Simulation summary

| Compound | Case | Theory | Remark | Reaction threshold energy from thermochemistry at 0 K [eV] |
|---|---|---|---|---|
| gas-phase dissociative electron attachment e⁻ + BH2Et → BHEt + H⁻ | - | ωB97M-V//ωB97X-D3(BJ) | not checked against measurements | 3.71 |
| gas-phase dissociative ionization e⁻ + InMe2(OSiH3) → InMe2 + SiH3O⁺ (rearranged) + 2 e⁻ | - | CCSD(T)//ωB97X-D3(BJ) | not checked against measurements | 10.57 |
| gas-phase dissociative electron attachment e⁻ + GeMe3(OAc) → GeMe3⁻ + OAc | - | ωB97M-V//ωB97X-D3(BJ) | not checked against measurements | 3.29 |
| the gas-phase dissociative ionization e⁻ + TeI4 → TeI3⁺ + I + 2 e⁻ | - | r²SCAN-D4//ωB97X-D3(BJ) | not checked against measurements | 8.47 |
| the gas-phase dissociative ionization e⁻ + ZrCl3(Me-amd) → ZrCl2(Me-amd)⁺ + Cl + 2 e⁻ | Me-amd: N,N'-dimethylacetamidinato | B2GP-PLYP-D3(BJ)//ωB97X-D3(BJ) | not checked against measurements | 10.60 |
| gas-phase DEA reaction GeF₃(OH) + e⁻ → GeF₂(OH)⁻ + F | - | r²SCAN-D4//ωB97X-D3(BJ) | not checked against measurements | 2.05 |
| the gas-phase dissociative ionization e⁻ + C2F5I → CF3CFI + F⁺ + 2 e⁻ | parent molecule: pentafluoroiodoethane | PBE0-D3(BJ)//ωB97X-D3(BJ) | - | 22.13 |
| the gas-phase dissociative electron attachment e⁻ + Si(OSiH3) → Si⁻ + SiH3O | - | PBE0-D3(BJ)//ωB97X-D3(BJ) | not checked against measurements | 3.62 |
| the gas-phase dissociative ionization e⁻ + InCl3(AsH3) → InCl3 + AsH3⁺ + 2 e⁻ | - | B2GP-PLYP-D3(BJ)//ωB97X-D3(BJ) | not checked against measurements | 10.34 |
| e + RhI(CO)₂ → I + Rh(CO)₂+ + 2e (dissociative ionization, gas phase) | - | ωB97M-V//ωB97X-D3(BJ) | not checked against measurements; a ground state's spin is unsure | 10.19 |
| neutral loss of OAc on electron ionization of gaseous HfCl₃(OAc) (products: HfCl₃⁺ + OAc + 2 e⁻) | - | r²SCAN-D4//ωB97X-D3(BJ) | not checked against measurements | 13.12 |
| gas-phase dissociative electron attachment e⁻ + AlMe2(GeH3) → AlMe(GeH3)⁻ + CH3 | - | CCSD(T)//ωB97X-D3(BJ) | not checked against measurements | 1.92 |
| F⁻ production by DEA to gas-phase CF₂BrI with CFBrI as the neutral fragment | - | B2GP-PLYP-D3(BJ)//ωB97X-D3(BJ) | not checked against measurements | 1.32 |
| gas-phase DEA reaction MoO₂H₂ + e⁻ → Mo(O)H₂⁻ + O | - | r²SCAN-D4//ωB97X-D3(BJ) | not checked against measurements; a ground state's spin is unsure | 5.45 |
| the gas-phase dissociative electron attachment e⁻ + ZnClBr → ZnBr + Cl⁻ | - | r²SCAN-D4//ωB97X-D3(BJ) | not checked against measurements | 0.76 |
| gas-phase ion-pair formation e⁻ + Ta(O)H(OiPr)2 → TaO(OiPr)2⁺ + H⁻ + e⁻ | - | r²SCAN-D4//ωB97X-D3(BJ) | not checked against measurements | 9.66 |
| gas-phase dissociative ionization e⁻ + GeMe3(NC4H8) → GeMe3 + NC4H8⁺ (rearranged) + 2 e⁻ | ligand: pyrrolidino | r²SCAN-D4//ωB97X-D3(BJ) | not checked against measurements | 8.30 |
| the gas-phase ion-pair formation e⁻ + LuF3 → LuF2⁺ + F⁻ + e⁻ | - | ωB97M-V//ωB97X-D3(BJ) | not checked against measurements | 10.09 |
| gas-phase dissociative ionization e⁻ + GaH2(SiMe3) → GaH(SiMe3)⁺ + H + 2 e⁻ | - | B2GP-PLYP-D3(BJ)//ωB97X-D3(BJ) | not checked against measurements | 9.03 |
| gas-phase dissociative ionization e⁻ + MnMe(CO)2 → MnMe(CO)⁺ + CO + 2 e⁻ | - | CCSD(T)//ωB97X-D3(BJ) | not checked against measurements | 6.88 |
| gas-phase ion-pair formation e⁻ + AlMeF2 → AlF2⁻ + CH3⁺ + e⁻ | - | r²SCAN-D4//ωB97X-D3(BJ) | not checked against measurements | 11.73 |
| gas-phase ion-pair formation e⁻ + GeCl2(OMe2) → GeCl2⁻ + Me2O⁺ + e⁻ | - | r²SCAN-D4//ωB97X-D3(BJ) | not checked against measurements | 8.62 |
| gas-phase DEA channel TaO(NH₂) + e⁻ → TaO + NH₂⁻ | - | ωB97M-V//ωB97X-D3(BJ) | not checked against measurements; spin-contaminated | 3.37 |
| gas-phase dissociative ionization e⁻ + TaEtCl → TaCl + C2H5⁺ + 2 e⁻ | - | ωB97M-V//ωB97X-D3(BJ) | not checked against measurements; a ground state's spin is unsure | 11.16 |
| the gas-phase dissociative ionization e⁻ + Ti(GeH3)Cl3 → TiCl3 + GeH3⁺ + 2 e⁻ | - | B2GP-PLYP-D3(BJ)//ωB97X-D3(BJ) | not checked against measurements | 9.78 |
| gas-phase dissociative electron attachment e⁻ + W(O)Me → WO + CH3⁻ | - | ωB97M-V//ωB97X-D3(BJ) | not checked against measurements; a ground state's spin is unsure | 2.61 |
| gas-phase dissociative electron attachment e⁻ + 1,4-C6H4(NH2)2 → C6H7N2 (SMILES [NH]c1ccc(N)cc1) + H⁻ | parent molecule: 1,4-diaminobenzene | ωB97M-V//ωB97X-D3(BJ) | not checked against measurements | 2.89 |
| gas-phase ion-pair formation e⁻ + Sn(OEt) → Sn⁻ + OEt⁺ (rearranged) + e⁻ | - | ωB97M-V//ωB97X-D3(BJ) | not checked against measurements | 8.24 |
| formation of the SnCl₂I⁺/Cl⁻ ion pair in electron collisions with free SnCl₃I molecules | - | PBE0-D3(BJ)//ωB97X-D3(BJ) | not checked against measurements | 8.20 |
| the gas-phase dissociative ionization e⁻ + NbFCl2 → NbCl2⁺ + F + 2 e⁻ | - | CCSD(T)//ωB97X-D3(BJ) | not checked against measurements | 13.94 |
| gas-phase DEA reaction CCl₂Br₂ + e⁻ → CClBr₂⁻ + Cl | - | ωB97M-V//ωB97X-D3(BJ) | not checked against measurements | 0.74 |
| ionizing electron–Ni(CO)(PH₃) collision producing Ni(PH₃) + CO⁺ + 2e in the gas phase | - | PBE0-D3(BJ)//ωB97X-D3(BJ) | not checked against measurements | 16.22 |